Calculated properties

Q: What does r2SCAN give for cubic TiNi2 in Fd-3m?
A: The N(E) within ~0.4 eV of E_F is 1.249 states/eV per atom and the max. Γ phonon freq. (computed cell) is 412.3 cm⁻¹.